First-principles data

Crystal	Symmetry	System	Functional	Remark	Result	measured
FeScLa2O6	No. 148	external pressure of 10 GPa	PBEsol+U	-	largest local magnetic moment (spin contribution) 4.059 μB	-
NiZrSi4	No. 166	-	PET-OMat-S (machine-learned potential)	-	Hill-averaged shear modulus GH 63.01 GPa; VRH Young's modulus 161.1 GPa; C11 193.9 GPa; C12 97.14 GPa; C13 63.20 GPa; C33 259.4 GPa	-
GeC5	P3m1	-	DFT-r2SCAN	-	mh* (harmonic average over directions) 0.434 m_0	-
SnSc2PbO6	No. 123	-	DFT-PBEsol	-	computed band gap 0.0 eV	-
Ti3WSi2Ge2	No. 25	-	DFT-r2SCAN	-	cell volume per atom 15 Å³ per atom	-
Ga3In3As5Sb	No. 6	-	SevenNet-0 (machine-learned potential)	-	formation energy -0.2 eV/atom	-
Cr2Mo4B	No. 227	-	DFT-PBE	-	a-axis lattice constant 11.48 Å	-
Sn3TiS2Se6	No. 156	external pressure of 4.5 GPa	PBE+D3(BJ)	-	a-axis lattice constant 3.666 Å; c-axis lattice parameter 22.25 Å; density 6.039 g cm⁻³; nearest-neighbor distance averaged over all atoms 2.609 Å; shortest Sn–neighbor distance in the first coordination shell 2.573 Å; maximum first-shell Sn–neighbour separation r_max 2.673 Å	-
TiSi3O8	No. 160	[1-100] axis strained uniaxially by -3%	PET-OMat-S (machine-learned potential)	-	E(ε) − E(0) -9.111 meV per atom; uniaxial stress (tension positive) -0.387 GPa	-
MgO	P42/mnm	-	DFT-r2SCAN	-	computed band gap 4.1 eV	MgO (phase not stated): band gap 7.8 eV (bulk value, approximate)
Ni3CoO4	No. 65	[001] axis strained uniaxially by +1%	DFT-PBE	-	average DOS within approximately ±0.2 eV of the Fermi level 0.664 states/eV per atom; DOS spin polarization near EF -32.86 %; largest local magnetic moment (spin contribution) 2.468 μB; E(ε) − E(0) 0.169 meV per atom; uniaxial stress (tension positive) 1.150 GPa	-
Ta2ScLuO8	No. 3	(001)-plane biaxial strain: -2.25%, cell clamped out of plane	DFT-PBE	-	average electron effective mass 1.43 m_0	-
Mo4S3Se2Te3	Pm	+3% biaxial strain in the (001) plane	PBE+rVV10L	-	computed band gap 0.4 eV	-
TiMo	Cmmm	+3% uniaxial strain along [001], other dimensions held	MACE-MPA-0 (machine-learned potential)	-	E(ε) − E(0) 11.25 meV per atom; uniaxial stress (tension positive) 7.308 GPa	-
NbCu3Te2S2	No. 35	-	MACE-MPA-0+D3(BJ) (machine-learned potential)	-	formation energy -0.4 eV/atom	-
PbGe5C2	P3m1	-	DFT-r2SCAN	doubtful: it includes the strain energy of another functional's geometry	formation energy 0.6 eV/atom	-
Hf2PbSnO6	No. 38	-	DFT-r2SCAN	-	average electron effective mass 0.35 m_0	-
Sn3CdO4	-	sheet	DFT-PBEsol	doubtful	ionization energy 5.2 eV	-
HfSTe	-	sheet, +1% biaxial strain in its plane	MACE-MPA-0 (machine-learned potential)	without LO-TO splitting	ω_max(Γ) 256 cm-1	-
NbRuTiN3	No. 156	-	SCAN	-	computed band gap 0.0 eV	-
PbK2IF6	No. 225	-	PET-MAD-S 1.6 (machine-learned potential)	-	lowest zone-centre optic mode frequency (negative when imaginary) -106.8 cm-1	-
LiNa3Br4	No. 215	-	MACE-MPA-0 (machine-learned potential)	without LO-TO splitting	ω_max(Γ) 256 cm-1	-
cubic perovskite lithium tantalate	-	-	DFT-PBE	-	a-axis lattice constant 3.960 Å; density 6.308 g cm⁻³; nearest-neighbor distance averaged over all atoms 2.144 Å	LiTaO3 (3m, R3c): density 7.45 g/cm³ (single crystal)
Ni3Co2Fe	No. 12	external pressure of 5 GPa	DFT (LDA)	-	electronic density of states at the Fermi level N(EF) 1.193 states/eV per atom; DOS spin polarization near EF -68.60 %; largest local magnetic moment (spin contribution) 2.489 μB	-
Al2PAs	R3m	-	DFT-PBE	-	mh* (harmonic average over directions) 0.277 m_0; Hill-averaged shear modulus GH 43.11 GPa; VRH Young's modulus 108.5 GPa; C11 140.0 GPa; C12 46.29 GPa	-
Co8NbTi3	No. 115	[110] axis strained uniaxially by -2%	PET-OMat-S (machine-learned potential)	-	cell volume per atom 12 Å³ per atom	-
CuAu-ordered Ga2AsSb	P-4m2	+0.5% uniaxial strain along [001]	DFT-PBE	-	E(ε) − E(0) 0.128 meV per atom; uniaxial stress (tension positive) 0.319 GPa	-
Ga3Al3NAs5	Pm	+2.4% uniaxial strain along [001]	DFT-PBEsol	-	a-axis lattice constant 5.312 Å; unit cell dimension b 3.850 Å; c-axis lattice parameter 12.01 Å; density 4.590 g cm⁻³; nearest-neighbor distance averaged over all atoms 2.278 Å; shortest Al–neighbor distance in the first coordination shell 1.928 Å	-
BAlAsBi	P3m1	-	PET-OMat-S (machine-learned potential)	doubtful: the cell is unstable against strain in DFT	C11 137.0 GPa; C12 50.61 GPa; C13 34.08 GPa; C33 45.68 GPa; C44 -12.23 GPa	-
GeHf5N8	No. 6	-	DFT-PBEsol	-	computed band gap 1.3 eV	-
Al2Nb3TiC2	No. 156	-	DFT-PBEsol	-	a-axis lattice constant 3.069 Å; c-axis lattice parameter 13.85 Å; density 5.948 g cm⁻³; nearest-neighbor distance averaged over all atoms 2.322 Å; shortest Nb–neighbor distance in the first coordination shell 2.158 Å; maximum first-shell Nb–neighbour separation r_max 2.176 Å	-
K2TiCl4Br2	Imm2	-	DFT-PBE	doubtful: it includes the strain energy of another functional's geometry	formation energy -1.7 eV/atom	-